Simulation summary

We ran r2SCAN meta-GGA on IrRhAl2 (P4/mmm) and found that its near-Fermi-level density of states (DOS, window half-width ≈ 0.4 eV) is 0.282 states/eV per atom. We ran r2SCAN meta-GGA on monoclinic Pt5S2Se8 (C2/m) and found that its near-Fermi-level density of states (DOS, window half-width ≈ 0.4 eV) is 0.191 states/eV per atom. When orthorhombic intermetallic Ti3Mo3Ga4 (Amm2) is calculated with DFT (PBEsol), the near-Fermi-level density of states (DOS, window half-width ≈ 0.4 eV) is 0.496 states/eV per atom. We ran DFT-LDA on a Cd_Sb center in tetragonal copper manganese antimonide CuMnSb (I-4m2) (substitution level 1/8) and found that its near-Fermi-level density of states (DOS, window half-width ≈ 0.4 eV) is 0.375 states/eV per atom, its spin polarization near the Fermi level is -6.73 %, its net spin magnetization integrated over the cell is 0.132 μB and its maximum spin magnetic moment on a single atom is 4.199 μB. When IrCo2NiAl4 (Pmmm) is calculated with DFT-LDA, the near-Fermi-level density of states (DOS, window half-width ≈ 0.4 eV) is 0.478 states/eV per atom and the maximum spin magnetic moment on a single atom is 0.049 μB. We ran optB86b-vdW on a Pb_Mo center (next to 4 Mo and 8 Ru) in orthorhombic intermetallic Mo3Ru5 (Pmm2) ((001) biaxial strain ε = +3% (a {10-10} plane of the underlying hexagonal structure), substituted fraction 1/12) and found that its near-Fermi-level density of states (DOS, window half-width ≈ 0.4 eV) is 0.972 states/eV per atom. We ran DFT (PBEsol) on Ta substituting for Nb in A15 Nb3Al (Pm-3n) (1 in 24) and found that its near-Fermi-level density of states (DOS, window half-width ≈ 0.4 eV) is 1.249 states/eV per atom. When a neutral Li_i center in orthorhombic niobium tungsten molybdenum sulfide NbWMo2S8 (Pmm2) (24-atom supercell) is calculated with GFN1-xTB (tight binding) (remark: doubtful: the cells may differ in a second way, such as a distortion that only some of them made, so their differences needn't come from the stated change), the near-Fermi-level density of states (DOS, window half-width ≈ 0.4 eV) is 0.325 states/eV per atom. When the (11-20) face of hexagonal strontium platinum arsenide SrPtAs (P6_3/mmc) (10.7 Å thick layer) is calculated with PW91, the near-Fermi-level density of states (DOS, window half-width ≈ 0.4 eV) is 0.607 states/eV per atom. We ran DFT (PBEsol) on a neutral Si_Sn center in trigonal GeSi2C2Sn (P3m1) (24-atom supercell) and found that its near-Fermi-level density of states (DOS, window half-width ≈ 0.4 eV) is 0.132 states/eV per atom. When a neutral Ru interstitial in Co2NiRuSi8 (Fmmm) (24-atom cell) is calculated with DFT (PBEsol), the near-Fermi-level density of states (DOS, window half-width ≈ 0.4 eV) is 0.342 states/eV per atom. When a neutral Va_V center in a sheet of vanadium(III) oxychloride (24-atom supercell) is calculated with DFT-LDA, the near-Fermi-level density of states (DOS, window half-width ≈ 0.4 eV) is 0.699 states/eV per atom, the spin polarization near the Fermi level is 93.18 %, the net spin magnetization integrated over the cell is 10.97 μB and the maximum spin magnetic moment on a single atom is 1.566 μB. We ran DFT (PBEsol) on trigonal Nb2CN (P3m1) and found that its near-Fermi-level density of states (DOS, window half-width ≈ 0.4 eV) is 0.618 states/eV per atom. When orthorhombic calcium indium nitride Ca2InN (Cmcm) is calculated with rev-vdW-DF2, the near-Fermi-level density of states (DOS, window half-width ≈ 0.4 eV) is 0.278 states/eV per atom. We ran AM05 on rock salt zirconium nitride and found that its near-Fermi-level density of states (DOS, window half-width ≈ 0.4 eV) is 0.322 states/eV per atom. When orthorhombic intermetallic SrAg2 (Imma) is calculated with DFT (PBEsol), the near-Fermi-level density of states (DOS, window half-width ≈ 0.4 eV) is 0.374 states/eV per atom. When a C_Ge center (next to 1 Si and 3 Sn) in rhombohedral SnSiGe2 (R3m) (25% C-doped) is calculated with DFT (PBEsol), the near-Fermi-level density of states (DOS, window half-width ≈ 0.4 eV) is 0.117 states/eV per atom. We ran r2SCAN meta-GGA on TaNb3Al12 (Pmmm) and found that its near-Fermi-level density of states (DOS, window half-width ≈ 0.4 eV) is 0.133 states/eV per atom. We ran r2SCAN meta-GGA on an O_N center (site 2 of 5) in monoclinic W4Ta2CN5 (Cm) (20% O-doped) and found that its near-Fermi-level density of states (DOS, window half-width ≈ 0.4 eV) is 0.302 states/eV per atom. We ran DFT (PBE) on a B_C center in trigonal Al2Zr4CS (P-3m1) (substitution level 1/4) and found that its near-Fermi-level density of states (DOS, window half-width ≈ 0.4 eV) is 0.502 states/eV per atom. We ran r2SCAN meta-GGA on a neutral Hf_i center in η-Hf3N2 (35-atom supercell) and found that its near-Fermi-level density of states (DOS, window half-width ≈ 0.4 eV) is 0.310 states/eV per atom. We ran rSCAN on a Nb_Al center in CsCl-type RuAl (25% Nb-doped) and found that its near-Fermi-level density of states (DOS, window half-width ≈ 0.4 eV) is 0.501 states/eV per atom. When monoclinic tantalum niobium vanadium carbide TaNb3V2C6 (C2/m) is calculated with vdW-DF-C09, the near-Fermi-level density of states (DOS, window half-width ≈ 0.4 eV) is 0.423 states/eV per atom. When a neutral O interstitial in Hf2Zr3MoN6 (Pm) (24-atom cell) is calculated with r2SCAN meta-GGA, the near-Fermi-level density of states (DOS, window half-width ≈ 0.4 eV) is 0.282 states/eV per atom.